r2SCAN predicts that Nb5TaIr2 (P-4m2) has a mass density of 12.53 g/cm3, a nearest-neighbor distance averaged over all atoms of 2.646 angstrom, an a of 5.140 angstrom, a unit-cell parameter c of 5.166 angstrom and a mean distance d_avg of the 14 nearest atoms from the Nb site of 2.992 angstrom.
mBEEF gives Fe3AlSi2 (P4/mmm) a density of states N(E) averaged over approximately EF ± 0.4 eV of 0.473 states/eV per atom.
PBEsol gives Al2Be2Si2P5N (P1) (under uniaxial strain of -3.6% in the [100] direction) (remark: doubtful) an ε∞ (isotropic average) of 10.19 and a static refractive index n(0) averaged over directions of 3.192.
r2SCAN gives the silver nickel arsenide Ag2Ni3As (R-3m) a formation enthalpy of 0.00 eV/atom.